Calculated properties

| Compound | Space group | System | Functional | Remark | ²⁰⁹Bi isotropic hyperfine parameter a [MHz] | Anisotropic ²⁰⁹Bi hyperfine constant b (A∥ = a + 2b) [MHz] |
|---|---|---|---|---|---|---|
| diamond cubic Si | Fd-3m | Bi on Si's site next to a vacancy of Si, charge -1, spin 1, about C3v symmetry, nucleus: Bi with 3 Si at 2.71 Å, part of the defect, 3.27 Å from the atom with the most spin | PBEsol on HSE06 geometries | rough, as it's sensitive to the k-mesh; the isotropic part lacks core polarization | 7.97 | 2.81 |